| crystal | space group | system | functional | remark | result |
|---|---|---|---|---|---|
| tetragonal SrTiO₃ | I4/mcm | technetium at the titanium position, charge +1, spin 1, about C1 symmetry, nucleus: O with 1 Tc at 1.94 Å, 1 Ti at 2.02 Å and 2 Sr at 2.69 to 2.74 Å, 1.94 Å from the atom with the most spin | HSE06 | some of the distortion may be the host's own | a_iso(¹⁷O) -0.73 MHz; axial component of the ¹⁷O hyperfine tensor, (A∥ − A_iso)/2 -5.75 MHz; ¹⁷O CQ -2.42 MHz; quadrupole asymmetry parameter 0.78; integrated spin magnetization in the atom's Voronoi volume 0.056 electrons; Np↑ − Np↓ in the atom's PAW sphere 0.031 electrons |
| VC | Fm-3m | O at a vacancy trap on the V sublattice, O next to 5 V, host C displaced off the lattice sites, including the vacancy's formation, O taken from O2 gas, removed V referred to the pure element | RPBE on rescaled r2SCAN geometries | not checked against measurements; run without spin, though r2SCAN would give the crystal moments | solution energy without ZPE correction 1.03 eV; impurity solution energy after r2SCAN zero-point correction 1.05 eV |
| a-In–Ga–Zn–O with cation ratio In:Ga:Zn = 4:1:1 | - | Zn atom (neighbours O at 1.82, 1.90 and 1.92 Å; nearest metal In at 3.01 Å; 2.4 Å from the defect) at an O vacancy (charge +2; the missing O was bonded to 2 In and 1 Zn; nearest metals In at 2.3 Å, Zn at 2.4 Å, In at 2.6 Å, Zn at 2.9 Å and In at 3.1 Å) | r2SCAN ΔSCF | not checked against measurements; a learned potential made the glass; without the cell's charged background, about 0.2 eV higher per unit of positive charge | Zn 2p core-level shift (CLS) from the mean Zn binding energy in the pristine film 0.59 eV |
| amorphous ZnSnO3 | - | reaction Sn-O + HF → Sn-F + H-O of one molecule with one Sn-O bond, at one 2.03 Å bond picked for a low product, with the attacked Sn bonded to 5 O, and the leaving O to 3 Sn at angles of 114° and 144° to the bond, before the molecule comes | r2SCAN+rVV10 | a learned potential made the glass | Bader charge on the attacked Sn atom 2.46 e; Bader charge on the leaving O atom -1.28 e |
| O vacancy with added H near the amorphous La₂O₃/amorphous SiO₂ interface | - | 0.3 Å into the amorphous SiO2 from interface 1 | TASK | one site in one model; a metastable level in HSE06; the same calculation in HSE06 missed its lab check | E(+1/0) − EV, with EV of amorphous La₂O₃ 4.24 eV |
| beta-Ga₂O₃ | - | magnesium at the gallium position paired with magnesium at the gallium position, charge +1, spin 3/2, on the Ga site with 6 O at a mean 2.00 Å and the Ga site with 6 O at a mean 2.00 Å, about C1 symmetry, nucleus: O with 2 Ga at 1.90 Å and 1 Mg at 2.11 Å, 4.93 Å from the atom with the most spin | HSE06 | - | Np↑ − Np↓ in the atom's PAW sphere 0.540 electrons |
| W(110) with no preadsorbed species | - | band of the antisymmetric Ru-C stretch of CH2 bonded to C and Ru (mixed with the skeletal bend at C bonded to three C and Ru; torsion of CH3 bonded to C; 2 modes per cell) at the reacting site after the step Ru(dmbd)(CO)3 → Ru(dmbd)(CO)2* + CO* (dmbd = 2,3-dimethylbutadiene), 1.1 nm² cell | r2SCAN+rVV10 | not checked against measurements; the product may have lower forms | IR intensity per cell with the field normal to the surface 0.3 km/mol |
| a-In–Ga–Zn–O with cation ratio In:Ga:Zn = 1:3:6 | - | O atom (bonded to 3 Zn; 3.21 Å from the defect) at an O vacancy (charge +2; the missing O was bonded to 4 Zn; nearest metals Zn at 2.4 Å, Zn at 2.8 Å, Zn at 3.0 Å, Zn at 3.1 Å and Ga at 3.6 Å) | LAK on r2SCAN geometries | such values missed their lab check; a learned potential made the glass; includes a lasting rearrangement of the glass | ¹⁷O quadrupole coupling constant (C_Q) 5.03 MHz |
| reaction cyclo[C(CH3)(NCH3)N(CH3)SiH]* → SiHC(CH3)(NCH3)2* on Ni/Si-terminated NiSi(010) (axes b < a < c) | - | - | optB88-vdW//rev-vdW-DF2 | not checked against measurements | surface reaction energy ΔE, each adsorbate in its own cell -0.21 eV |
| cubic Sc₂O₃ | Ia-3 | interstitial hydrogen atom, net spin 0 μB at charge +1 and 1 μB at charge 0 | HISS | one charge is never the lowest (negative U); this method missed its lab check | charge-state transition level (+/0) referenced to the VBM 6.08 eV; charge-state transition level (+/0) under the CBM 0.57 eV |
| amorphous Ga-Zn oxide (Ga:Zn = 1:1) | - | Zn atom (bonded to 4 O; to 5 O without the defect; 2.15 Å from the defect) at an O vacancy (charge +2; the missing O was bonded to 2 Ga and 2 Zn; nearest metals Ga at 1.8 Å, Ga at 2.0 Å, Zn at 2.1 Å, Zn at 2.6 Å and Zn at 3.4 Å) | LAK on r2SCAN geometries | such values missed their lab check; a learned potential made the glass | C_Q(⁶⁷Zn) 25.5 MHz |
| cluster of 6 Au atoms on α-cristobalite SiO₂(101) terminated by 2.4 OSi(CH3)3 and 2.4 OH groups per square nanometer | - | lowest form found, unreacted with the surface | rev-vdW-DF2 | the same calculation in r2SCAN+rVV10 missed its lab check; may include a change of the surface itself; an atom lies within the surface | ΔE per atom relative to bulk metal 1.21 eV; binding energy per atom relative to free atoms (positive = bound) 2.16 eV; dissociation energy into adsorbed 4-atom and 2-atom clusters 1.49 eV; dissociation energy into adsorbed 3-atom and 3-atom clusters 3.18 eV |